Computed values

* O replacing N near the interface between an Al2O3 overlayer and Al0.25Ga0.75N(0001), Al2O3/Al0.25Ga0.75N interface 1, gallium-polar (0001) orientation of the Al0.25Ga0.75N, 3.6 Å into the Al0.25Ga0.75N: TASK (remark: one site in one model; a metastable level in HSE06; the same calculation in HSE06 missed its lab check) Et − Ev (0/-1), Al0.25Ga0.75N 3.26 eV
* interstitial O near the interface of SiO2 on the polar faces of Al0.25Ga0.75N, 0.5 Å into the amorphous SiO2 from interface 2, the N face, (000-1), of Al0.25Ga0.75N against SiO2, bonded to 2 Si at charge 0, bonded to 1 Ga + 1 Si at charge -2: TASK (remark: one site in one model; the defect moves or rebonds away from this site; not converged with the cell's size; an unsure charge correction; its depth differs with its charge; the same calculation in HSE06 missed its lab check) Et − Ev (0/-2), Al0.25Ga0.75N 1.62 eV
* an N dangling bond (backed by two Si) near the interface of Si3N4 on the polar faces of Al0.25Ga0.75N, 2.8 Å into the amorphous Si3N4 from interface 1, the metal face, (0001), of Al0.25Ga0.75N against Si3N4: TASK (remark: one site in one model; the glass itself may hold the carrier; the same calculation in HSE06 missed its lab check) Et − Ev (0/-1), Al0.25Ga0.75N 0.96 eV